First-principles data

bare cubic TaN(100), distorted, reaction BuSH → SH* + C4H9* (BuSH = butanethiol), 1.54 nm² cell
functional: r2SCAN+rVV10
remark: not checked against measurements; a structure isn't fully relaxed; the ideal slab's distortion is peculiar to this cell
reaction energy (from the separated reactants to the adsorbed products, with the surface annealed): -3.07 eV

bare W(110), reaction [C4H9S]* + AlMe3 → Me* + [C4H9S]AlMe2* (AlMe3 = trimethylaluminium) at a full inhibitor layer of butanethiol (bound by BuSH → C4H9S* + ½ H2; 6.1 per nm²), less one molecule per cell,, 1.48 nm² cell
functional: rev-vdW-DF2//r2SCAN+rVV10
remark: not checked against measurements; the reference layer relaxed to a lower form
reaction energy (from the separated reactants to the adsorbed products): -0.34 eV

native oxide of Co metal (wurtzite CoO(0001) model, 5.7 bridging OH groups per nm²), reaction RuCpEt(CO)2 → Ru(C5H5)(CO)2* + Et* (RuCpEt(CO)2 = dicarbonyl(cyclopentadienyl)(ethyl)ruthenium), 1.40 nm² periodic slab model
functional: HSE06-D3(BJ)//r2SCAN+rVV10
remark: not checked against measurements
reaction energy (from the separated reactants to the adsorbed products): 1.60 eV

amorphous HfO2 surface bearing 6.7 OH groups per nm², reaction O-[C3H9Si]* + ZrCp(NMe2)3 → O-Zr(C5H5)(NMe2)2* + [C3H9Si]NMe2 (ZrCp(NMe2)3 = (cyclopentadienyl)tris(dimethylamido)zirconium) at a full inhibitor layer of (dimethylamino)trimethylsilane (bound by SiMe3(NMe2) + H* → SiC3H9* + C2H7N; 2.5 per nm²), 1.19 nm² periodic slab model
functional: optB88-vdW//r2SCAN+rVV10
remark: not checked against measurements; a spectator ligand has slipped on or left its metal; one patch of a glass that a learned potential made
reaction energy (from the separated reactants to the adsorbed products): 0.47 eV

clean cobalt (0001) surface, reaction [C4H10O3P]* + Ru(tmm)(CO)3 → [C4H10O3P]Ru(tmm)(CO)2* + CO (Ru(tmm)(CO)3 = tricarbonyl(trimethylenemethane)ruthenium) at a full inhibitor layer of butylphosphonic acid (bound by BuPO3H2 → PC4H10O3* + ½ H2; 5.4 per nm²), less one molecule per cell,, 1.47 nm² periodic slab model
functional: optB88-vdW//r2SCAN+rVV10
remark: not checked against measurements; a spectator ligand has slipped on or left its metal; other bonds change too
reaction energy (from the separated reactants to the adsorbed products): 0.81 eV

Mo native oxide, modeled as a-MoO3 with 4.1 OH/nm², reaction O-H* + Ru(tmm)(CO)3 → O-Ru(CO)3(tmm·H)* (Ru(tmm)(CO)3 = tricarbonyl(trimethylenemethane)ruthenium) at a full inhibitor layer of ethanol (bound by EtOH + OH* → C2H5O* + H2O; 3.4 per nm²), 1.46 nm² periodic slab model
functional: r2SCAN+rVV10
remark: not checked against measurements; one patch of a glass that a learned potential made
reaction energy (from the separated reactants to the adsorbed products): -1.22 eV

clean iridium (111) surface, reaction Hf(NMe2)4 → C8H23HfN4* + H* (by C-H scission; Hf(NMe2)4 = tetrakis(dimethylamido)hafnium) at a full inhibitor layer of aniline (bound by aniline → aniline*; 1.3 per nm²), 1.59 nm² periodic slab model
functional: rev-vdW-DF2//r2SCAN+rVV10
remark: not checked against measurements
reaction energy (from the separated reactants to the adsorbed products): -1.19 eV

Mo(110) with a (2×1) array of threefold-coordinated O adatoms at a coverage of 0.5 ML, reaction HfCl4 → HfCl3* + Cl* at a full inhibitor layer of aniline (bound by aniline → C6H6N* + ½ H2; 3.9 per nm²), less one molecule per cell,, 1.82 nm² periodic slab model
functional: rev-vdW-DF2//r2SCAN+rVV10
remark: not checked against measurements
reaction energy (from the separated reactants to the adsorbed products): -0.88 eV

TiN(100) (clean surface), reaction MoCl5 → MoCl4* + Cl* at a full inhibitor layer of methanesulfonic acid (bound by MeSO3H → CH3SO3* + ½ H2; 5.6 per nm²), less one molecule per cell,, 1.78 nm² periodic slab model
functional: optB88-vdW//r2SCAN+rVV10
remark: not checked against measurements
reaction energy (from the separated reactants to the adsorbed products): -1.59 eV

clean copper (111) surface, reaction TiBr4 → TiBr3* + Br* at a full inhibitor layer of butanethiol (bound by BuSH → C4H9S* + ½ H2; 6.1 per nm²), 1.48 nm² periodic slab model
functional: r2SCAN+rVV10
remark: not checked against measurements; a product has no bond to the surface, and might desorb; includes a rearrangement of the surface; the inhibitors move aside, over an unknown barrier
reaction energy (from the separated reactants to the adsorbed products): -0.51 eV

methylated amorphous SiO2 with 2.8 Si-CH3/nm² and 1.4 OH/nm² (model of SiOCH), reaction O-H* + NiCp2 → O-Ni(C5H5)* + CpH (NiCp2 = bis(cyclopentadienyl)nickel), 1.45 nm² periodic slab model
functional: optB88-vdW//r2SCAN+rVV10
remark: not checked against measurements; its electronic state is in doubt; one patch of a glass that a learned potential made; the slab may have a lower form
reaction energy (from the separated reactants to the adsorbed products): -0.50 eV
desorption energy of the gaseous product: 0.71 eV

amorphous Al2O3 surface bearing 7.2 OH groups per nm², reaction MoCl5 → MoCl4* + Cl* at a full inhibitor layer of phenylphosphonic acid (bound by PhPO3H2 + OH* → PC6H6O3* + H2O; 3.6 per nm²), less one molecule per cell,, 1.11 nm² periodic slab model
functional: optB88-vdW//r2SCAN+rVV10
remark: not checked against measurements; one patch of a glass that a learned potential made; the reference layer relaxed to a lower form; the slab has a lower form
reaction energy (from the separated reactants to the adsorbed products): 0.71 eV

hydroxylated m-ZrO2(-111) with 4.5 bridging OH/nm², reaction C2H5O* + H2O → EtOH + OH* at a full inhibitor layer of ethanol (bound by EtOH + OH* → C2H5O* + H2O; 4.5 per nm²), 1.33 nm² periodic slab model
functional: HSE06-D3(BJ)//r2SCAN+rVV10
remark: r2SCAN+rVV10 missed its lab check on layers' densities and losses
reaction energy (from the separated reactants to the adsorbed products): -0.39 eV

clean platinum (111) surface, reaction Ru(tmm)(CO)3 → C7H5O3Ru* + H* (by C-H scission; Ru(tmm)(CO)3 = tricarbonyl(trimethylenemethane)ruthenium) at a full inhibitor layer of butylphosphonic acid (bound by BuPO3H2 → PC4H10O3* + ½ H2; 4.8 per nm²), less one molecule per cell,, 1.67 nm² periodic slab model
functional: rev-vdW-DF2//r2SCAN+rVV10
remark: not checked against measurements; the reference layer relaxed to a lower form
reaction energy (from the separated reactants to the adsorbed products): -0.71 eV

Si(100) (2×1) reconstructed surface with every dimer atom capped by one Cl, reaction MoCl5 → MoCl4(Cl)* + Cl* (in which the surface's Si-Cl bond parts, with what it took from the surface in brackets), 1.18 nm² periodic slab model
functional: HSE06-D3(BJ)//r2SCAN+rVV10
remark: not checked against measurements
reaction energy (from the separated reactants to the adsorbed products): -0.45 eV

RuO2(110) (clean surface), reaction HfCl4 → HfCl3* + Cl*, 1.18 nm² periodic slab model
functional: r2SCAN+rVV10
remark: not checked against measurements; r2SCAN+rVV10's magnetism here may be an artefact
reaction energy (from the separated reactants to the adsorbed products): -4.35 eV

hydroxylated (0001) surface of hexagonal La2O3 with 10.0 OH groups per nm², reaction [C6H6N]* + Ru(EtCp)2 → EtCp* + [C6H6N]Ru(EtCp) (Ru(EtCp)2 = bis(ethylcyclopentadienyl)ruthenium) at a full inhibitor layer of aniline (bound by aniline + OH* → C6H6N* + H2O; 3.3 per nm²), less one molecule per cell,, 1.20 nm² periodic slab model
functional: rev-vdW-DF2//r2SCAN+rVV10
remark: not checked against measurements; the slab has a lower form; the surface has many forms, and lower ones may exist
reaction energy (from the separated reactants to the separated products): 2.66 eV

bare Ru(0001), reaction RuO4 → RuO4* (between the inhibitors) at a full inhibitor layer of 1-hexyne (bound by BuCCH → C6H9* + ½ H2; 6.3 per nm²), less one molecule per cell,, 1.57 nm² cell
functional: rev-vdW-DF2//r2SCAN+rVV10
remark: not checked against measurements
reaction energy (from the separated reactants to the adsorbed products): -1.65 eV

amorphous TiO2 (4.1 OH per nm²) after chemisorption of (ethylcyclopentadienyl)(pyrrolyl)ruthenium as O-Ru(EtCp)* at O-H* sites with release of pyrrole, reaction Ru(EtCp)* + H2 → RuH* + EtCpH, 1.46 nm² periodic slab model
functional: HSE06-D3(BJ)//r2SCAN+rVV10
remark: not checked against measurements; one patch of a glass that a learned potential made
reaction energy (from the separated reactants to the separated products): 2.23 eV

bare NiSi(010) surface, indexed in Pnma with b as the shortest axis, reaction Ru(EtCp)2 → C14H17Ru* + H* (by C-H scission; Ru(EtCp)2 = bis(ethylcyclopentadienyl)ruthenium) at a full inhibitor layer of aniline (bound by aniline → C6H6N* + H*; 2.7 per nm²), 1.13 nm² periodic slab model
functional: optB88-vdW//r2SCAN+rVV10
remark: not checked against measurements; the slab has a lower form
reaction energy (from the separated reactants to the adsorbed products): -0.81 eV

β-Si3N4(0001) slab with coverages of 6.0 nm⁻² for Si-H and 6.0 nm⁻² for NH, reaction Si-H* + Ru(tmm)(CO)3 → Si-Ru(CO)3(tmm·H)* (Ru(tmm)(CO)3 = tricarbonyl(trimethylenemethane)ruthenium), 1.50 nm² periodic slab model
functional: ωB97M-V//r2SCAN+rVV10
remark: not checked against measurements
reaction energy (from the separated reactants to the adsorbed products): 0.18 eV

OH-functionalized 4H-SiC(0001) with one group on each top-layer Si atom, reaction O-H* + Hf(NEtMe)4 → O-Hf(NEtMe)3* + HNEtMe (Hf(NEtMe)4 = tetrakis(ethylmethylamido)hafnium), 1.80 nm² periodic slab model
functional: HSE06-D3(BJ)//r2SCAN+rVV10
remark: not checked against measurements; on the hexagonally stacked one of this polytype's two terraces
reaction energy (from the separated reactants to the separated products): -1.54 eV
reaction energy (from the separated reactants to the separated products, with the surface annealed): -1.94 eV

Si0.5Ge0.5(100)-(2×1), with one H on each dimer atom, reaction Ge-H* + B2H6 → Ge-B2H5* + H2, 1.22 nm² cell
functional: ωB97M-V//r2SCAN+rVV10
remark: not checked against measurements; one random arrangement of the alloy; other bonds change too
reaction energy (from the separated reactants to the adsorbed products): -0.02 eV
reaction energy (from the separated reactants to the separated products): 0.04 eV
desorption energy of the gaseous product: 0.06 eV

Ge(100)-(2×1), with one H on each dimer atom, reaction Ge-H* + SnCl4 → Ge-SnCl3* + HCl, 1.28 nm² cell
functional: r2SCAN+rVV10
remark: not checked against measurements
reaction energy (from the separated reactants to the adsorbed products): -0.78 eV
desorption energy of the gaseous product: 0.24 eV